crystal  system  method  remark  result
HCOOH* → HCO* + OH* on CH2CHCH2-precovered Rh(111) (3.0 CH2CHCH2/nm²)  supercell area of 1.01 nm²  RPBE//rev-vdW-DF2  not checked against measurements  reaction energy (each species adsorbed separately) 0.40 eV
amorphous In-Ga-Zn oxide (In:Ga:Zn = 10:1:1)  O atom (bonded to 4 In at 2.12 to 2.30 Å), defect-free, quenched sample 6  HSE06 on r2SCAN geometries  such values missed their lab check; a learned potential made the glass  quadrupole coupling C_Q of ¹⁷O -1.70 MHz